formula & space group & system & functional & result \\
\hline
cubic GaPtSi(1 1 1) & No. 216 & sites: 2 & the study of adsorption in the RPA (on RPBE's orbitals and structures) & RPA energy of atop CO relative to its most stable non-atop site -0.14 eV \\
tetragonal GePt$_2$(0 0 1) & No. 139 & - & the study of adsorption in the RPA (on RPBE's orbitals and structures) & RPA energy of atop CO relative to its most stable non-atop site 0.29 eV; RPA site energy difference for adsorbed H (atop minus most favorable other site) 0.26 eV \\
NiAlSi & F-43m & (111) surface, sites: 2 & the study of adsorption in the RPA (on RPBE's orbitals and structures) & RPA energy of atop CO relative to its most stable non-atop site -0.42 eV \\
NiAs-type PtSn & P63/mmc & (10-10) surface, sites: 2 & the study of adsorption in the RPA (on RPBE's orbitals and structures) & RPA energy of atop CO relative to its most stable non-atop site -0.08 eV \\
MnP-type IrSi(0 1 1) & - & sites: 2 & the study of adsorption in the RPA (on RPBE's orbitals and structures) & RPA energy of atop CO relative to its most stable non-atop site -0.25 eV \\
hexagonal LaPt$_5$(10$\bar{1}$1) & No. 191 & - & the study of adsorption in the RPA (on RPBE's orbitals and structures) & RPA energy of atop CO relative to its most stable non-atop site 0.01 eV \\
Ru2TiAl & I4/mmm & (001) surface & the study of adsorption in the RPA (on RPBE's orbitals and structures) & RPA energy of atop CO relative to its most stable non-atop site 0.05 eV \\
orthorhombic Al$_4$InRh$_6$Sn(0 0 1) & No. 47 & sites: 2 & the study of adsorption in the RPA (on RPBE's orbitals and structures) & RPA energy of atop CO relative to its most stable non-atop site 0.04 eV \\
orthorhombic Rh$_5$Sc(1 3 1) & No. 65 & - & the study of adsorption in the RPA (on RPBE's orbitals and structures) & RPA energy of atop CO relative to its most stable non-atop site -0.02 eV \\
monoclinic C$_3$Mo$_2$Zr$_2$(3 1 $\bar{1}$) & No. 12 & sites: 2 & the study of adsorption in the RPA (on RPBE's orbitals and structures) & RPA energy of atop CO relative to its most stable non-atop site 0.08 eV \\
rhombohedral PtRh$_2$Sn(0001) & No. 166 & sites: 2 & the study of adsorption in the RPA (on RPBE's orbitals and structures) & RPA energy of atop CO relative to its most stable non-atop site 0.04 eV \\
orthorhombic Pd$_2$PtZr(0 0 1) & No. 63 & sites: 2 & the study of adsorption in the RPA (on RPBE's orbitals and structures) & RPA energy of atop CO relative to its most stable non-atop site -0.16 eV \\
orthorhombic Al$_4$GaGeRu$_4$(0 0 1) & No. 51 & sites: 2 & the study of adsorption in the RPA (on RPBE's orbitals and structures) & RPA energy of atop CO relative to its most stable non-atop site -0.02 eV \\
tetragonal Ir$_2$PtZr(1 1 1) & No. 123 & sites: 2 & the study of adsorption in the RPA (on RPBE's orbitals and structures) & RPA energy of atop CO relative to its most stable non-atop site -0.12 eV \\
rhombohedral AuPt$_3$(0001) & No. 166 & - & the study of adsorption in the RPA (on RPBE's orbitals and structures) & RPA energy of atop CO relative to its most stable non-atop site -0.12 eV \\
rhombohedral BiMg$_3$Rh$_3$(11$\bar{2}$0) & No. 166 & - & the study of adsorption in the RPA (on RPBE's orbitals and structures) & RPA energy of atop CO relative to its most stable non-atop site -0.03 eV \\
monoclinic Ba$_2$GePdSi$_2$(1 0 0) & No. 4 & - & the study of adsorption in the RPA (on RPBE's orbitals and structures) & RPA energy of atop CO relative to its most stable non-atop site 0.00 eV \\
tetragonal AlAu$_5$Ca(1 1 0) & No. 119 & - & the study of adsorption in the RPA (on RPBE's orbitals and structures) & RPA energy of atop CO relative to its most stable non-atop site -0.38 eV \\
rhombohedral AgPt$_3$(0001) & No. 166 & - & the study of adsorption in the RPA (on RPBE's orbitals and structures) & RPA energy of atop CO relative to its most stable non-atop site 0.45 eV \\
Pt2Cu5 & C2/m & (31-1) surface & the study of adsorption in the RPA (on RPBE's orbitals and structures) & RPA energy of atop CO relative to its most stable non-atop site -0.29 eV; RPA site energy difference for adsorbed H (atop minus most favorable other site) 0.07 eV \\
tetragonal AlIr$_2$Zr(1 1 1) & No. 123 & sites: 2 & the study of adsorption in the RPA (on RPBE's orbitals and structures) & RPA energy of atop CO relative to its most stable non-atop site -0.28 eV \\
trigonal C$_3$Pd$_2$V$_4$(0001) & No. 164 & - & the study of adsorption in the RPA (on RPBE's orbitals and structures) & RPA energy of atop CO relative to its most stable non-atop site -0.08 eV \\
ZrTaC2 & R-3m & (10-14) surface, sites: 2 & the study of adsorption in the RPA (on RPBE's orbitals and structures) & RPA energy of atop CO relative to its most stable non-atop site -0.38 eV \\
tetragonal AlLi$_2$Pd(1 1 2) & No. 131 & - & the study of adsorption in the RPA (on RPBE's orbitals and structures) & RPA energy of atop CO relative to its most stable non-atop site 0.00 eV \\